Crystal	Symmetry	Case	Theory	Remark	Result
(100)-oriented tetragonal SnCO4 surface	I-4	film 7.3 angstroms in thickness	MACE-MPA-0 (machine-learned potential)	-	surface energy 0.4 J/m²
rhombohedral LuGaO3	R3c	-	MACE-MPA-0 (machine-learned potential)	-	shear modulus (Hill average) 66.76 GPa; Young's modulus (Hill average) 174.6 GPa; elastic constant C11 285.3 GPa; elastic constant C12 149.4 GPa; elastic constant C13 89.07 GPa; elastic constant C33 189.3 GPa
β-pyrochlore CsW2O6	-	-	GGA-PBE	-	density of states within about 0.4 eV of the Fermi level 0.506 states/eV per atom
cubic Ta6GaGe	Pm-3	-	SCAN	-	density of states within about 0.4 eV of the Fermi level 1.032 states/eV per atom
trigonal ordered W0.5Mo0.5S0.5Se1.5	P3m1	P dopant on a Se site (P_Se) (site 3 of 3), biaxial ε∥ = -2% on (0001), doping level 1/12	PBE+D3(BJ)	-	lattice constant a 3.180 Å; lattice constant c 12.45 Å; mean distance from the doped site to its 3 nearest neighbours 2.419 Å; change in volume per atom -1.808 %
TiSi	Cmmm	(010) surface, 8.4 Å film	PW91	doubtful: it includes the strain energy of another functional's geometry	surface energy 1.1 J/m²
trigonal TaWS2Se2	P3m1	Bi dopant on a Se site (Bi_Se) (next to 3 W), substitution level 1/8	GGA-PBE	doubtful	density of states within about 0.4 eV of the Fermi level 0.501 states/eV per atom
rhombohedral ordered CdS0.6Se0.4	R3m	neutral S vacancy defect (Vac_S) (site 1 of 3), vs. pure elements, 30 atoms/cell	GGA-PBE	-	defect formation energy 2.6 eV
(11-20)-oriented trigonal CoAl2 surface	P-3m1	film 5.5 angstroms in thickness	GGA-PBEsol	-	mean distance to the nearest neighbour 2.369 Å; distance between the film's outermost nuclei 4.276 Å; shortest distance between two atoms 2.321 Å
LiAg	I41/amd	(001) surface, 4.5 Å film	PBEsol+D3	-	work function 3.4 eV
(001)-oriented tetragonal Sc2GaN3 surface	I4/mmm	film 6.6 angstroms in thickness	r²SCAN	-	electron affinity 2.1 eV
monoclinic Al4HfZrC5	Cm	N dopant on a C site (N_C) (site 5 of 5), substitution level 1/15	GGA-PBE	-	lattice constant a 5.773 Å; lattice constant b 3.333 Å; lattice constant c 13.84 Å; mean distance from the doped site to its 6 nearest neighbours 2.283 Å; change in volume per atom -0.410 %